Computed values

compound & system & functional & remark & bond dissociation energy at 0 K [eV] \\
\hline
the gas-phase dissociation WS3 → WS2 + S & - & PBE0-D3(BJ)//ωB97X-D3(BJ) & not checked against measurements; a ground state's spin is unsure & 4.73 \\
gas-phase bond fission of GeCl$_4$ yielding GeCl$_3$ + Cl & - & r2SCAN-D4//ωB97X-D3(BJ) & not checked against measurements & 3.68 \\
SF$_5$–SF$_5$ bond cleavage in gas-phase S$_2$F$_{10}$ & parent molecule: disulfur decafluoride & B2GP-PLYP-D3(BJ)//ωB97X-D3(BJ) & not checked against measurements & 1.51 \\
gas-phase dissociation ZnEt2(NCMe) → ZnEt2 + MeCN & NCMe: acetonitrile & r2SCAN-D4//ωB97X-D3(BJ) & not checked against measurements & 0.22 \\
the gas-phase dissociation B(CF3)2 → B(CF3) + CF3 & - & ωB97M-V//ωB97X-D3(BJ) & not checked against measurements & 3.24 \\
the gas-phase dissociation SiCl3(OAc) → SiCl2(OAc) + Cl & - & B2GP-PLYP-D3(BJ)//ωB97X-D3(BJ) & not checked against measurements & 4.69 \\
loss of CO from Ru(CO)(PF$_3$) to give Ru(PF$_3$) in the gas phase & - & CCSD(T)//ωB97X-D3(BJ) & not checked against measurements; some of this molecule's thresholds have a large triples correction; a ground state's spin is unsure & 1.98 \\
the gas-phase dissociation Ru(C4H6)(CO)3 → Ru(C4H6)(CO)2 + CO & ligand: butadiene & PBE0-D3(BJ)//ωB97X-D3(BJ) & not checked against measurements & 1.82 \\